cadmium arsenide CdAs2 (I4122), point defect Nb_{Cd}, 1 in every 8 substituted by DFT (r2SCAN) → unit-cell parameter a 8.048 angstrom, c 4.629 angstrom, average bond length at the dopant site (4 nearest neighbors) 2.601 angstrom, relative variation of the volume per atom -1.745 %
WCl3Br (C2/m), I substituting for Br, 1 in 6 by rVV10 → unit-cell parameter a 12.14 angstrom, cell parameter along the b axis 6.736 angstrom, c 8.042 angstrom, average bond length at the dopant site (2 nearest neighbors) 2.854 angstrom, relative variation of the volume per atom 1.664 %
H2P2ZrO6, 2D sheet by DFT (r2SCAN) → unit-cell parameter a 5.458 angstrom, thickness d from the bottommost to the topmost atom 6.054 angstrom
B-Nb2O5, point defect Lu_{Nb}, 1 in every 8 substituted by DFT (r2SCAN) → unit-cell parameter a 12.90 angstrom, cell parameter along the b axis 4.936 angstrom, c 5.688 angstrom, average bond length at the dopant site (6 nearest neighbors) 2.184 angstrom, relative variation of the volume per atom 3.402 %
Ga3BP4 (P-4m2), point defect Hg_{Ga} (site 2 of 2), 1 in every 12 substituted by DFT (r2SCAN) → unit-cell parameter a 3.662 angstrom, c 10.82 angstrom, average bond length at the dopant site (4 nearest neighbors) 2.470 angstrom, relative variation of the volume per atom 1.092 %
strontium scandium silver telluride SrScAgTe3 (P21/m) by hybrid DFT (HSE06) → unit-cell parameter a 8.638 angstrom, cell parameter along the b axis 4.327 angstrom, c 9.893 angstrom, ρ 5.793 g/cm^3, average nearest-neighbor distance 2.944 angstrom, conventional unit-cell parameter β 104.9 °
Sc4CNS2 (P2/m) by DFT (r2SCAN) → unit-cell parameter a 5.915 angstrom, cell parameter along the b axis 3.419 angstrom, c 6.185 angstrom, ρ 3.782 g/cm^3, average nearest-neighbor distance 2.385 angstrom, average distance from S to its 6 nearest neighbors 2.616 angstrom
Ag2TeS2Se (Cc) by DFT (r2SCAN) → unit-cell parameter a 6.964 angstrom, cell parameter along the b axis 11.78 angstrom, c 8.025 angstrom
S (P3221) by r2SCAN+D3(BJ) → unit-cell parameter a 7.558 angstrom, c 4.366 angstrom
Cu2ZnSiS2Se2 (C2), point defect Hg_{Cu}, 1 in every 8 substituted by DFT-PBEsol → unit-cell parameter a 11.99 angstrom, cell parameter along the b axis 5.407 angstrom, c 5.417 angstrom, average bond length at the dopant site (4 nearest neighbors) 2.582 angstrom, relative variation of the volume per atom 3.480 %
FeSi4P4 (P1) by DFT (r2SCAN) → unit-cell parameter a 4.868 angstrom, cell parameter along the b axis 5.540 angstrom, c 6.056 angstrom
YSc2Zn (P4mm) by DFT (r2SCAN) → unit-cell parameter a 3.405 angstrom, c 8.266 angstrom
calcium silver selenide CaAg2Se2 (P-3m1), point defect Bi_{Ca}, 1 in every 6 substituted by DFT (r2SCAN) → unit-cell parameter a 4.339 angstrom, c 7.198 angstrom, average bond length at the dopant site (6 nearest neighbors) 3.000 angstrom, relative variation of the volume per atom 1.238 %
NbW3Mo2 intermetallic (P4/mmm), point defect Mn_{W} (next to 8 W), 1 in every 12 substituted by DFT (r2SCAN) → unit-cell parameter a 3.173 angstrom, c 9.541 angstrom, average bond length at the dopant site (8 nearest neighbors) 2.747 angstrom, relative variation of the volume per atom -0.630 %
Ag4In intermetallic (I4/m), point defect Li_{Ag}, 25% Li doping by DFT (r2SCAN) → unit-cell parameter a 6.572 angstrom, c 4.074 angstrom, average bond length at the dopant site (12 nearest neighbors) 2.913 angstrom, relative variation of the volume per atom -3.062 %
magnesium mercury cadmium telluride MgHgCdTe3 (P3m1) by DFT (r2SCAN) → unit-cell parameter a 4.624 angstrom, c 22.59 angstrom